Calculated properties

When calcium substituting for tin (Ca_{Sn}) in rutile stannic oxide (charge 0, spin 1, about C2v symmetry, nucleus: Sn with 6 O at 1.96 to 2.14 Å, 2.14 Å from the atom with the most spin, mean of 2 alike) is calculated with HSE (remark: the isotropic part lacks core polarization), the isotropic ¹¹⁹Sn hyperfine coupling constant A_iso is 57.4 MHz and the A_dip(¹¹⁹Sn) (A∥ = A_iso + 2A_dip) is 2.85 MHz.